Simulation summary

Within LAK on r2SCAN geometries, an O atom (bonded to 2 In and 2 Zn; 2.80 Å from the defect) at an O vacancy holding one H (charge +1; as H on metal; the missing O was bonded to 2 In and 2 Zn; nearest metals In at 2.1 Å, Zn at 2.2 Å, Zn at 2.6 Å, In at 2.6 Å and Zn at 3.3 Å) in indium zinc oxide (amorphous, 2 In per 1 Zn) (remark: such values missed their lab check; a learned potential made the glass) is found to have a quadrupole coupling C_Q of ¹⁷O of -2.34 MHz.
Within HSE06, a hydrogen interstitial defect (H_{i}) in hexagonal La2O3 (P-3m1, trigonal) (charge 0, spin 1/2, about D3d symmetry, nucleus: O with 6 La at 2.72 to 2.74 Å and 1 H at 3.05 Å, 3.05 Å from the atom with the most spin, mean of 2 alike) (remark: this charge is never the stable one) is found to have an isotropic ¹⁷O hyperfine coupling a of -1.47 MHz, an axial ¹⁷O hyperfine coupling b (A∥ = a + 2b) of -1.66 MHz, a quadrupole coupling eQVzz/h of ¹⁷O of 0.53 MHz, a field-gradient asymmetry η of 0.00, a net spin on the atom (in its Voronoi cell) of 0.008 electrons and a net p spin on the atom (in its PAW sphere) of 0.008 electrons.
Within transition-state theory on optB88-vdW//r2SCAN+rVV10, the reaction C2H3O2* + NH3 → AcOH + NH2* at a full inhibitor layer of acetic acid (bound by AcOH + OH* → C2H3O2* + H2O; 3.4 per nm²) on a-SiO2 slab with 4.1 surface OH per nm² (1.45 nm² periodic slab, gas held at 10 Pa) (remark: r2SCAN+rVV10 missed its lab check on layers' densities and losses; a higher saddle may lie on the way; one patch of a glass that a learned potential made; the slab has a lower form) is found to have a Arrhenius activation energy of the reaction from the adsorbed state (250 °C) of 0.82 eV, a log10 of the rate constant of the reaction from the adsorbed state in s⁻¹ (250 °C) of 3.1, a log10 of the reverse rate constant in s⁻¹ (250 °C) of 7.3 and a log10 of the reaction probability per collision (250 °C) of -7.7.
the fourth transition state in the aqueous cleavage of the Si-N bond of Si(NH2)2(OH)-NHSiH3 (a cluster model of silicon nitride) by water (helped by F⁻) (3 further explicit waters, etchant at 1 mol/L, associative path; at this point: H transfer) was studied in ωB97M-V/SMD//B3LYP-D4, where its Si-N Wiberg bond order (bond to the leaving group) equals 0.39, its intrinsic atomic orbital charge on the central Si equals 1.76 e and its intrinsic atomic orbital charge on the leaving N equals -0.95 e.
Ni at the Σ7 (321)[-111] symmetric tilt grain boundary in bcc W (1.06 solute atoms per nm²) was studied in PBEsol (remark: the same calculation in r2SCAN missed its lab check), where its segregation energy from its most stable site in bulk W (negative if bound) (most stable site) equals -1.36 eV.
Within HSE06 on r2SCAN+rVV10 geometries, polar orthorhombic (Pca21) HfO2 with Lu on 6.25% of the cation sites and compensating vacancies on 1.56% of the O sites ((001) film, biaxial strain ε = 0%, one quasi-random cation arrangement in a Hf30Lu2O63 cell) (remark: not checked against measurements) is found to have a theoretical band gap (counting any defect levels) of 4.96 eV.
Within LDA on r2SCAN+rVV10 geometries, a vacuum-separated HfO2 (110) slab containing 6 cation planes and constructed from the tetragonal structure (space group P42/nmc) (indices for (a, b, c) = (3.6, 3.6, 5.2) Å, 4 H2O(ads) per 26 Å² on each side) (remark: not checked against measurements; some molecules are loosely bound and turn easily; sensitive to the arrangement of H) is found to have a magnitude of the difference between its faces' vacuum levels of 0.01 eV.
The etch step (*Ge)(*GeH)(*Si)SiH + H(g) → (*GeH)(*Si)SiH2 + *Ge• (H• breaking the Si-Ge back bond, from the Si side) on (2×1)-reconstructed Si0.5Ge0.5(100) surface with each dimer atom terminated by one hydrogen atom (at a site with one Si that starts bonded to H at 1.49, Si at 2.36, Ge at 2.40 and Ge at 2.45 Å, whose 2.40 Å bond breaks, 1.22 nm² cell) was studied in HSE06-D3(BJ)//r2SCAN+rVV10 (remark: not checked against measurements; one random arrangement of the alloy), where its reaction energy (from the separated reactants to the product) equals -1.02 eV.
Within HSE06, an oxygen interstitial (O_{i}) in α-Al2O3 (charge -1, spin 1/2, about C2 symmetry, nucleus: Al with 6 O at 1.84 to 2.06 Å, 1.84 Å from the atom with the most spin, mean of 2 alike) (remark: this charge is never the stable one; the isotropic part lacks core polarization) is found to have an isotropic ²⁷Al hyperfine coupling a of -12.8 MHz and an axial ²⁷Al hyperfine coupling b (A∥ = a + 2b) of 0.76 MHz.
The reaction F* + BF2* → BF3 (ligand's removal by a reducing agent's fragment; following BF3 → BF2* + F*; the grafted B is bonded to one Ru of the surface) on pristine Ru(0001) surface (slab model with a 1.01 nm² lateral cell) was studied in rev-vdW-DF2//r2SCAN+rVV10 (remark: not checked against measurements), where its reaction energy (to the separated products) equals -0.32 eV, its reaction energy (to the adsorbed products, before desorption) equals -0.36 eV and its desorption energy of the gaseous product equals 0.04 eV.
the polar Pca2₁ phase of HfO2 with 6.25 cat.% Y and 6.25 cat.% Nb (stress-free, one SQS (Hf28Y2Nb2O64), homogeneous switching, polar layers become spacers and spacers become polar) was studied in LDA (remark: not checked against measurements; another path to the same state is lower), where its switching barrier equals 125.9 meV per formula unit.
Within CCSD(T)//ωB97X-D3(BJ), the gas-phase dissociative electron attachment e⁻ + TaCl2(NMe2) → TaCl(NMe2)⁻ + Cl (remark: not checked against measurements; a ground state's spin is unsure) is found to have a thermochemical threshold energy at 0 K of 4.04 eV.
dissociation of adsorbed cyclo[CH2CH2CH2CH2CHCH] into cyclo[CH2CH2CH2CHCHCH]* and H* on Mo(111) was studied in optB88-vdW//rev-vdW-DF2 (remark: the same calculation in rev-vdW-DF2 missed its lab check), where its activation barrier from the adsorbed reactant equals 0.31 eV and its energy of the transition state relative to the gas-phase reactant equals -1.21 eV.
polar orthorhombic (Pca21) HfO2 with Ca on 3.12% of the cation sites and compensating vacancies on 1.56% of the O sites (biaxially strained (-1%) (001) film, single Hf31CaO63 SQS, coherent polarization reversal, O-crossing path through Pbcm (cation planes traversed)) was studied in PBEsol (remark: not checked against measurements), where its switching barrier equals 160.0 meV per formula unit, its energy of the reversed state relative to the start, with the dopants left in place equals -0.1 meV per formula unit and its spontaneous polarization (half the charge switched along c) equals 65.8 μC/cm².
Within ωB97M-V//ωB97X-D3(BJ), the gas-phase ligand exchange Ir(CH2CHCH2)(CO)3 + Si2H6 → IrH(CO)3 + CH2CHCH2SiH2SiH3 (remark: not checked against measurements; part of the path wasn't followed, so the barrier may be higher; one step's saddle wasn't found in DFT) is found to have a transition-state enthalpy at 298 K (relative to the separated reactants, singlet path, step 2 of 2) of 88.1 kJ/mol.
Within HSE06+D3(BJ)//r2SCAN+rVV10, a single Ir adatom on monolayer WSe2 (unreacted with the surface) (remark: the same calculation in r2SCAN+rVV10 missed its lab check) is found to have a binding energy against the free atom (positive if bound) of 2.55 eV.